gas-phase dissociation ZrF4(C2H4)⁺ (in loosely held pieces) → ZrF4 + C2H4⁺; ωB97M-V//ωB97X-D3(BJ) (remark: not checked against measurements); ΔE<sub>diss</sub>(0 K) 0.44 eV
gas-phase dissociation Ir(SiH3)⁺ (rearranged) → Ir + SiH3⁺; ωB97M-V//ωB97X-D3(BJ) (remark: not checked against measurements); ΔE<sub>diss</sub>(0 K) 3.92 eV
the gas-phase dissociation tBu-dad⁻ → (CH3)3CNCHCNC(CH3)3⁻ + H, parent molecule: 1,4-di-tert-butyl-1,4-diazabutadiene; ωB97M-V//ωB97X-D3(BJ) (remark: not checked against measurements); ΔE<sub>diss</sub>(0 K) 3.05 eV
gas-phase dissociation SeH(iPr)⁻ (in loosely held pieces) → SeH⁻ + iPr; ωB97M-V//ωB97X-D3(BJ) (remark: not checked against measurements; the ion is at best metastable); ΔE<sub>diss</sub>(0 K) 0.20 eV
unimolecular decomposition SnH<sub>2</sub>(CO)⁻ → CO + SnH<sub>2</sub>⁻ in vacuum; ωB97M-V//ωB97X-D3(BJ) (remark: not checked against measurements); ΔE<sub>diss</sub>(0 K) -0.04 eV
the gas-phase dissociation InH2(OiPr)⁻ → InH(OiPr)⁻ + H; ωB97M-V//ωB97X-D3(BJ) (remark: not checked against measurements); ΔE<sub>diss</sub>(0 K) 1.79 eV
the gas-phase dissociation Sn(SH)3⁻ → Sn(SH)2 + SH⁻; ωB97M-V//ωB97X-D3(BJ) (remark: not checked against measurements); ΔE<sub>diss</sub>(0 K) 2.14 eV
the gas-phase dissociation MoF5⁻ → MoF4⁻ + F; ωB97M-V//ωB97X-D3(BJ) (remark: not checked against measurements); ΔE<sub>diss</sub>(0 K) 4.85 eV
the gas-phase dissociation SeF5⁺ → SeF4 + F⁺; ωB97M-V//ωB97X-D3(BJ) (remark: not checked against measurements); ΔE<sub>diss</sub>(0 K) 7.81 eV
the gas-phase dissociation Ta(OMe)4⁺ → Ta(OMe)3⁺ + OCH3; ωB97M-V//ωB97X-D3(BJ) (remark: not checked against measurements); ΔE<sub>diss</sub>(0 K) 5.02 eV
the gas-phase dissociation SnH(NMe2)2⁻ → Sn(NMe2)2⁻ + H; ωB97M-V//ωB97X-D3(BJ) (remark: not checked against measurements); ΔE<sub>diss</sub>(0 K) 2.78 eV
gas-phase dissociation GaMe(AsH3)⁺ → GaMe + AsH3⁺; ωB97M-V//ωB97X-D3(BJ) (remark: not checked against measurements); ΔE<sub>diss</sub>(0 K) 2.69 eV
the gas-phase dissociation TaO(OMe)2⁻ → TaO(OMe) + OCH3⁻; ωB97M-V//ωB97X-D3(BJ) (remark: not checked against measurements; spin-contaminated); ΔE<sub>diss</sub>(0 K) 4.51 eV
fragmentation of gas-phase RuBr<sub>2</sub>(CO)<sub>2</sub>⁺ to CO⁺ and neutral RuBr<sub>2</sub>(CO); ωB97M-V//ωB97X-D3(BJ) (remark: not checked against measurements; a ground state's spin is unsure); ΔE<sub>diss</sub>(0 K) 6.61 eV
the gas-phase dissociation IrO2(OH)2⁺ → IrO(OH)2⁺ + O; ωB97M-V//ωB97X-D3(BJ) (remark: not checked against measurements; unsure, as CCSD(T) disagrees); ΔE<sub>diss</sub>(0 K) 2.72 eV
the gas-phase dissociation MnBr(CO)3⁺ → MnBr(CO)2 + CO⁺; ωB97M-V//ωB97X-D3(BJ) (remark: not checked against measurements; far from the other functionals); ΔE<sub>diss</sub>(0 K) 8.02 eV
dissociation of LaBr<sub>2</sub>⁻ into LaBr and Br⁻ in the gas phase; ωB97M-V//ωB97X-D3(BJ) (remark: not checked against measurements; a ground state's spin is unsure; spin-contaminated); ΔE<sub>diss</sub>(0 K) 2.64 eV
the gas-phase dissociation InMe3(C2H4)⁺ → InMe3⁺ + C2H4; ωB97M-V//ωB97X-D3(BJ) (remark: not checked against measurements); ΔE<sub>diss</sub>(0 K) 0.60 eV
gas-phase dissociation AlMe2(SH)⁺ → AlMe2⁺ + SH; ωB97M-V//ωB97X-D3(BJ) (remark: not checked against measurements); ΔE<sub>diss</sub>(0 K) 1.06 eV
H⁺ elimination from W(O)H⁺ in vacuum to yield WO; ωB97M-V//ωB97X-D3(BJ) (remark: not checked against measurements; a ground state's spin is unsure); ΔE<sub>diss</sub>(0 K) 8.18 eV
reaction CuClBr⁺(g, rearranged) → CuCl⁺(g) + Br(g); ωB97M-V//ωB97X-D3(BJ) (remark: not checked against measurements); ΔE<sub>diss</sub>(0 K) 2.03 eV
the gas-phase dissociation GeHCl⁻ → GeH⁻ + Cl; ωB97M-V//ωB97X-D3(BJ) (remark: not checked against measurements); ΔE<sub>diss</sub>(0 K) 4.22 eV
gas-phase reaction IrH<sub>2</sub>F⁻ → IrHF⁻ + H; ωB97M-V//ωB97X-D3(BJ) (remark: not checked against measurements); ΔE<sub>diss</sub>(0 K) 2.80 eV
separation of C(OH)⁺ into C⁺ and OH fragments in vacuum; ωB97M-V//ωB97X-D3(BJ) (remark: not checked against measurements); ΔE<sub>diss</sub>(0 K) 8.98 eV
gas-phase dissociation AlH(NEtMe)⁺ → AlH + NEtMe⁺ (rearranged); ωB97M-V//ωB97X-D3(BJ) (remark: not checked against measurements); ΔE<sub>diss</sub>(0 K) 1.38 eV
gas-phase dissociation 1,2,4,5-C6H2F4⁺ → C6H2F3 (SMILES Fc1[c]cc(F)c(F)c1) + F⁺, parent molecule: 1,2,4,5-tetrafluorobenzene; ωB97M-V//ωB97X-D3(BJ) (remark: not checked against measurements); ΔE<sub>diss</sub>(0 K) 13.70 eV
gas-phase dissociation TiMeF⁺ → TiF + CH3⁺; ωB97M-V//ωB97X-D3(BJ) (remark: not checked against measurements); ΔE<sub>diss</sub>(0 K) 5.30 eV
the gas-phase dissociation ZrOCl2⁻ → ZrOCl⁻ + Cl; ωB97M-V//ωB97X-D3(BJ) (remark: not checked against measurements; spin-contaminated); ΔE<sub>diss</sub>(0 K) 5.58 eV
gas-phase dissociation Rh(acac)(cod)⁺ → Rh(acac)⁺ + cod, acac: acetylacetonato, cod: 1,5-cyclooctadiene; ωB97M-V//ωB97X-D3(BJ) (remark: not checked against measurements); ΔE<sub>diss</sub>(0 K) 3.73 eV
gas-phase decomposition of the TiCl<sub>3</sub>(O<sub>2</sub>CH)⁻ anion to O<sub>2</sub>CH⁻ and neutral TiCl<sub>3</sub>; ωB97M-V//ωB97X-D3(BJ) (remark: not checked against measurements); ΔE<sub>diss</sub>(0 K) 3.40 eV
fragmentation of gas-phase Ni(CO)<sub>2</sub>(PF<sub>3</sub>)⁺ to PF<sub>3</sub>⁺ and neutral Ni(CO)<sub>2</sub>; ωB97M-V//ωB97X-D3(BJ) (remark: not checked against measurements; the double hybrid and the other functionals disagree); ΔE<sub>diss</sub>(0 K) 5.00 eV
gas-phase dissociation Zr(OEt)2⁺ → Zr(OEt)⁺ + OEt; ωB97M-V//ωB97X-D3(BJ) (remark: not checked against measurements; a structure keeps a stray imaginary mode); ΔE<sub>diss</sub>(0 K) 5.10 eV